Calculated properties

| Formula | System | Method | Remark | O 1s ΔBE due to the defect (initial state, single atom, r = 1.0 Å from the defect centre) [eV] | Si 2p ΔBE due to the defect (initial state, single atom, r = 2.3 Å from the defect centre) [eV] | Defect-induced O 1s core-level binding energy shift (initial-state approximation, single atom at 2.5 Å from the defect centre, lower-valued of 2 groups there) [eV] | Defect-induced O 1s XPS binding energy shift in the initial-state approximation for the one atom of the higher-valued of 2 types located 2.5 Å from the center of the defect [eV] | Si 2p ΔBE due to the defect (initial state, single atom, r = 2.5 Å from the defect centre) [eV] | O 1s ΔBE due to the defect (initial state, single atom, r = 2.6 Å from the defect centre) [eV] |
|---|---|---|---|---|---|---|---|---|---|
| Si(110) with an overlayer of SiO2 | interstitial H (charge +1; 1.2 Å into the amorphous SiO2 from the interface; nearest its centre are H at 0.0 Å, O at 1.0 Å and Si at 2.3 Å) in a stack | PBEsol on HSE06 geometries | atoms' shifts narrowly missed their lab check; one small model of the interface | 2.91 | 1.26 | 0.60 | 0.71 | 0.92 | 0.55 |